Calculated properties

dicobalt boride (I4/mcm, tetragonal), dilute substitutional Ti impurity at the Co site by r²SCAN -> heat of solution at saturation 1.49 eV, change of volume 4.5 Å³ per solute atom, solute moment -0.2 μB
delta-tantalum(III) nitride (Fm-3m, cubic), dilute substitutional O impurity at the N site by r²SCAN -> heat of solution at saturation 0.68 eV, change of volume 3.6 Å³ per solute atom
ZrCuSiP (P4/nmm), dilute Bi solute by r²SCAN (remark: it replaces Si) -> heat of solution at saturation 2.18 eV, change of volume 13.3 Å³ per solute atom
tetragonal pentamolybdenum trisilicide, Ca in dilute solid solution by r²SCAN (remark: it replaces Mo) -> heat of solution at saturation 2.18 eV, change of volume 8.3 Å³ per solute atom